Calculated properties

The (010) surface of Ca2MgWO6 (P21/c) (11.1 Å film) was studied in HSE06, where its ionization potential (IP) equals 6.53 eV.

MgAg2SiTe4 (I-42m) was studied in optB88-vdW, where its average electron effective mass equals 0.08 m_e.

MgTe(100) surface (P42/mnm) (t_film = 11.6 Å) was studied in r²SCAN, where its EA equals 3.26 eV.

Within r²SCAN, a neutral V_Pt center (site 2 of 3) in Pt5PdGe2Si (Cm) (27-atom supercell, elemental reference states) is found to have a defect formation enthalpy ΔHf of 0.82 eV.

The (110) surface of Ta3Nb4Mn (P4/mmm) (4.5 Å film) was studied in SevenNet-0 (machine-learned potential), where its surface formation energy equals 2.29 J/m².

Within LDA, a neutral V_O center in Mg2HfO4 (I41/amd) (28-atom supercell, elemental reference states) (remark: doubtful: it includes the strain energy of another functional's geometry) is found to have a defect formation enthalpy ΔHf of 7.30 eV.

Ca2RhNiGe2 (P-4m2) was studied in r²SCAN, where its cell length a equals 4.177 angstrom and its c-axis length equals 6.773 angstrom.

Within GGA-PBEsol, La2Ag4ZnGa3 (P-4m2) is found to have a D(E) averaged from about 0.4 eV below to about 0.4 eV above EF of 0.640 states/eV per atom.

K2NiF4-type Sr2HfO4 was studied in CAM-B3LYP, where its calculated bandgap energy equals 8.48 eV.

A Co_Bi center in α-Bi (substitution level 1/32) was studied in OFR2 (remark: doubtful), where its D(E) averaged from about 0.4 eV below to about 0.4 eV above EF equals 0.335 states/eV per atom.

Al2VO5(001) surface (Cmcm) (t_film = 9.6 Å) was studied in PBEsol+DMFT, where its largest screened d-shell local moment in the paramagnetic phase equals 1.008 μ_B and its largest instantaneous d-shell magnetic moment equals 1.585 μ_B.

Within HSE06, RaPtBr3Cl3 (Cm) is found to have an avg. NN distance (Cl) of 2.332 angstrom and an avg. NN distance (Br) of 2.464 angstrom.

Fr2HCl (R-3m) was studied in GGA-PBEsol (remark: doubtful), where its direction-averaged hole mass mh (harmonic mean) equals 2.321 m_e.

Ga5SbAs2Se3 (Pmm2) was studied in HSE06, where its mean Sb–neighbor distance (4 nearest neighbors) equals 2.606 angstrom.

beta-NaGaO2(010) surface (t_film = 10.8 Å) was studied in GGA-PBEsol, where its ionization potential (IP) equals 5.81 eV.

Within GGA-PBEsol, Ni substituting for Ca in CaAl2O4 (P21/m) (1 in 4) is found to have a ΔE_sub of 6.60 eV.

NiAl12(001) surface (Im-3) (t_film = 3.7 Å) was studied in MGGAC, where its work function equals 4.06 eV.

Within mBEEF, a neutral V_Cd center (site 2 of 3) in MgCd3Se4 (P3m1) (32-atom supercell, elemental reference states) (remark: doubtful: it includes the strain energy of another functional's geometry) is found to have a defect formation enthalpy ΔHf of 3.74 eV.

A Se_O center (site 3 of 3) in La2ZnTiO6 (P21/c) (substitution level 1/24) was studied in HSE06, where its ΔE_sub equals 4.91 eV.

Within GGA-PBEsol, a Sn_Mg center (next to 3 Ga, 2 Mg and 3 Zn) in Mg10Zn3Ga3 (P-62m) (substitution level 1/20) (remark: doubtful) is found to have a ΔE_sub of 0.20 eV.

Within GGA-PBEsol, La3ScO6(010) surface (Amm2) (t_film = 18.7 Å) is found to have an EA of 1.76 eV.

Within PET-OMAD-S (machine-learned potential), a neutral Ag vacancy (site 4 of 5) in Au5Ag7 (Pmm2) (36-atom cell, Ag-rich) is found to have a defect formation enthalpy ΔHf of 0.92 eV.

Sb substituting for S (site 1 of 4) in Nb2MoVS8 (P-6m2) (12.5% Sb) was studied in rVV10, where its D(E) averaged from about 0.4 eV below to about 0.4 eV above EF equals 0.419 states/eV per atom, its spin polarization near the Fermi level equals -13.34 %, its M_tot per cell equals 1.065 μ_B and its largest atomic spin magnetic moment equals 0.824 μ_B.

A Ni_Rh center in RhCo3Al4 (P4/mmm) (substitution level 1/4) was studied in PBEsol+SOC, where its D(E) averaged from about 0.4 eV below to about 0.4 eV above EF equals 0.489 states/eV per atom, its M_tot per cell equals 1.153 μ_B, its largest atomic spin magnetic moment equals 0.200 μ_B and its maximum absolute local orbital moment equals 0.010 μ_B.